Calculated properties

asymmetric Σ75 grain boundary (3 -4 0)/(2 -11 10) (52.2°) of Ir (fcc) with S at the interface, lowest arrangement found, 3.61 solute atoms per nm²; RPBE (remark: not checked against measurements; the solute changed the boundary's structure); segregation energy from its most stable site in bulk Ir, mean per solute atom (negative if bound) -2.67 eV